Simulation summary

IGZO in R3m, No. 160, hydrogen interstitial, ordered host, defect charge +1, defect density 1E20/cm³, carrier scattering of phonons omitted, direction-averaged by PBEsol (partly with r2SCAN force constants) + T-matrix and Boltzmann transport (remark: the same calculation in r2SCAN missed its lab check on dopants that give free carriers; the defect's scattering is probably a little low; the real, disordered material conducts heat much less well; rough, as an atom is too loosely held to be harmonic) → lattice thermal conductivity at 300 K with a boundary scattering length of 20 nm 4.60 W m-1 K-1, lattice thermal conductivity at 300 K with a boundary scattering length of 100 nm 7.27 W m-1 K-1, lattice thermal conductivity at 300 K with a boundary scattering length of 1000 nm 11.5 W m-1 K-1
SiOCH, modeled as methylated amorphous SiO2 with 2.8 Si-CH3 and 1.4 OH per nm², reaction C8H18O3P* + H2 → OctPO3H2 + H* at a full inhibitor layer of octylphosphonic acid (bound by OctPO3H2 + OH* → PC8H18O3* + H2O; 0.7 per nm²), 1.45 nm² of surface per supercell by optB88-vdW//r2SCAN+rVV10 (remark: r2SCAN+rVV10 missed its lab check on layers' densities and losses; one patch of a glass that a learned potential made; the slab may have a lower form) → E(adsorbed products) − E(separated reactants) 0.91 eV, energy of the separated products relative to the separated reactants 1.95 eV, product desorption energy 1.04 eV